| Formula | Symmetry | System | Functional | Result |
|---|---|---|---|---|
| iron(IV) fluoride | P21/c, no. 14 | double counting: following, kelvin: 600 | PBEsol+DMFT at 600 K, paramagnetic | paramagnet's gap by DMFT 1.2 eV; paramagnet's largest lasting local moment along one axis by DMFT 3.9 μB; largest instantaneous local moment along one axis by DMFT 3.99 μB |
| Mg2MnNCl3 | P3m1 | - | r2SCAN meta-GGA | volume 19 Å³ per atom |
| Ca1 F5 Fe1 | C2/c, no. 15 | - | r2SCAN+U+rVV10 | net moment 0.0 μB per atom |
| Ba1 In1 Mg1 | Pnma, no. 62 | - | DFT (PBE) | net moment 0.0 μB per atom |
| Br4 S2 Se2 Ti3 | P2/m, no. 10 | - | r2SCAN meta-GGA | energy of formation -1.4 eV per atom |
| LaPdSnGe2 | P4mm | - | DFT (PBEsol) | volume 21 Å³ per atom |
| Re2 Ti1 V1 | Fm-3m, no. 225 | - | r2SCAN meta-GGA | energy of formation -0.5 eV per atom |
| BeV2O6 | I4/mmm | - | r2SCAN meta-GGA | energy of formation -2.6 eV per atom |
| Cs1 Ni1 O2 | C2/m, no. 12 | - | r2SCAN+U | density 4.24 g/cm³; energy above competing phases -4 meV/atom |
| In2 Li2 S5 Zn1 | P-1, no. 2 | - | r2SCAN+rVV10 | volume 18 Å³ per atom |
| Rh4 Sb1 Te7 | R3, no. 146 | species: Te | optB86b-vdW | energy to give off solid Te 0.54 eV per Te atom; mass that the first step gives off as Te 8.9 % |
| Fe1 Mn1 O3 | R-3, no. 148 | - | r2SCAN+U | energy of formation -1.8 eV per atom |